Formula; Space group; Functional; Remark; Magnetic moment [μB/atom]
NaMnO₂; I4₁/amd; r²SCAN+U+rVV10; -; 0.0
RbNa₂AuS₂; C2/c; HSE; -; 0.0
Co(OH)3·H2O; P21; r²SCAN+U+rVV10; -; 0.0
SrHgAsF; P4/nmm; r²SCAN; -; 0.0
CsPbBr₃; P6₃/mmc; r²SCAN+rVV10; -; 0.0
KBF₄; R3m; GGA-PBE; -; 0.0
SbSCl₇; P1̄; r²SCAN+D4; -; 0.0
Fe₃ScO₆; Pna2₁; r²SCAN; -; 0.0
Zr₂Be₃Si; P6₃/mmc; GGA-PBE; -; 0.0
KFeCl₃; Pnma; GGA-PBE; -; 0.0
Zr2O3; P-4m2; GGA-PBE; -; 0.0
KMgMnSb₂; I4̄m2; r²SCAN; -; 0.8
LiIrGa2; Fm-3m; r²SCAN; -; 0.0
Sr₃ScAlP₄; C2; r²SCAN; -; 0.0
BaPd₂Ga; P6₃/mmc; r²SCAN+rVV10; -; 0.0
NCl₃; Cmc2₁; HSE06+D3; -; 0.0
InVO₄-III; -; r²SCAN+rVV10; -; 0.0
Rh₂PtAl₂; P4/mmm; r²SCAN; the magnetic order is undecided; 0.1
Na₂O₂; P6̄2m; HSE; -; 0.0
NaFe₂VN₄; Pmn2₁; r²SCAN; -; 0.0
Tl₂Ag₂GeTe₄; Fmm2; r²SCAN+rVV10; -; 0.0
Hf₅IrAu₄; P4/n; GGA-PBE; -; 0.0
NiUO4; Imma; r²SCAN+U; -; 0.0
Eu₄Bi₂O; I4/mmm; r²SCAN; the magnetic order is undecided; 4.0